DFT results

Calculations on extra O atom at an interstitial site near the amorphous Al2O3/amorphous In3GaZn2O8 interface (within amorphous In3GaZn2O8 at 2.8 Å from interface 1, bonding changes from 1 In + 1 O + 1 Zn at charge +2 to 1 Al + 2 In + 1 Zn at charge -2) with HSE06 (remark: one site in one model; shallow levels aren't counted; its depth differs with its charge) yield a most stable defect charge state with the Fermi energy at the amorphous In3GaZn2O8 valence-band edge of 2 e and an equilibrium charge state at EF = EC in a-In3GaZn2O8 of -2 e.